DFT results

TiSiC2 (P63mc) by PBEsol -> lowest optical phonon at the zone centre (negative if imaginary) 103.4 cm⁻¹
orthorhombic Zr2CSi (Pmc21) by PBEsol -> resistivity at 300 K 44.2 μΩ cm
Cu2GaAlSe2S2 (P1) by rMS-RPBEl -> energy of mixing from Cu2GaAlSe4 and Cu2GaAlS4 in the I-4 structure 5.629 meV/atom
orthorhombic Al4PAs3 (Pmm2), under uniaxial strain of -1.5% in the [001] direction by PBEsol (remark: without LO-TO splitting) -> highest zone-center phonon 416 cm-1
trigonal Cd3HgSTe3 (P3m1) by r²SCAN -> lattice constant a 4.524 Å, lattice constant c 14.77 Å, density 6.042 g/cm³, mean distance to the nearest neighbour 2.728 Å, shortest distance from Hg to its first shell of neighbours 2.813 Å, longest distance from Hg to its first shell of neighbours 2.832 Å
tetragonal HfPdAl2 (P4/mmm) by HSE06 -> lowest optical phonon at the zone centre (negative if imaginary) 110.1 cm⁻¹
tetragonal CaTiPt2Sn (I-4m2), cell parameters taken from CaTiPt2Al by PBEsol -> lowest optical phonon at the zone centre (negative if imaginary) 84.31 cm⁻¹
orthorhombic Pr2CuNi3B4 (C222) by PET-OMat-S (machine-learned potential) -> volume 13.2 Å³/atom
tetragonal Rh2PdZn3 (P4/mmm), at a pressure of 8 GPa by BEEF-vdW -> density of states within about 0.2 eV of the Fermi level 0.405 states/eV per atom
MgCdGe2As4 (I-4), +2% uniaxial strain along [100], other dimensions held by PBE0 (remark: without LO-TO splitting) -> highest zone-center phonon 287 cm-1
orthorhombic Ru2PtNi (Cmmm), (100) biaxial strain, ε = +1.6% by PBEsol -> resistivity at 300 K 14.6 μΩ cm
cubic MgY3N (Pm-3m), cell parameters taken from MgSc3N by OFR2 -> computed band gap 0.00 eV
orthorhombic Ba2WO5 (Pnma), +3.6% strain along the [100] axis, no transverse cell relaxation by PBEsol -> lowest optical phonon at the zone centre (negative if imaginary) -39.17 cm⁻¹, mean electronic relative permittivity 4.516, long-wavelength refractive index (mean over directions) 2.125
cubic Rh4Sn3Pb5 (P-43m) by HSEsol+SOC -> computed band gap 0.00 eV
monoclinic Ru2O5 (C2/m) by TM -> volume 12.7 Å³/atom
hexagonal Sc2WB6 (P6/mmm) by OFR2 -> formation energy -0.79 eV/atom
full-Heusler TaRu2Al by HSE06 -> formation energy -1.02 eV/atom
SrIr2As2 (I4/mmm) by HISS (remark: without LO-TO splitting) -> highest zone-center phonon 281 cm-1
Ni4TeS3 (Pm), -0.75% uniaxial strain along [100] by optB88-vdW -> density of states within about 0.2 eV of the Fermi level 0.729 states/eV per atom
Nb3Hg (Pm-3n) by r²SCAN (remark: without LO-TO splitting) -> highest zone-center phonon 194 cm-1
AuNi7 (Fm-3m) by PET-OMat-S (machine-learned potential) -> bulk modulus 191 GPa
PbSi2CGe2 (P3m1) by HSE06 -> formation energy 0.42 eV/atom
monoclinic TlAsF4 (C2) by PBEsol (remark: doubtful) -> hole mass (harmonic mean over directions) 2.997 m_e
tetragonal Mn3WV8 (P-4m2) by AM05 (remark: doubtful: it includes the strain energy of another functional's geometry) -> energy of mixing from WV2 and MnV2 in the Fd-3m structure 25.91 meV/atom